DFT results

gas-phase reaction Zr(SiMe3)(NMe2)3 → Zr(NMe2)3 + SiMe3; PBE0-D3(BJ); d_reactant(Zr-Si), leaving ligand 2.772 Å; overall Wiberg-Mayer bond order between the leaving ligand and the rest of the complex 0.78; relaxed bond force constant k_relaxed for the bond that dissociates 99 N/m; Q_Bader(L), L = leaving ligand, reactant geometry -0.47 e; electronic bond dissociation energy without fragment relaxation 274 kJ/mol